Computed values

Cs2Cu2HfSe4 in C222
functional: r2SCAN+rVV10
calculated bandgap energy: 2.0 eV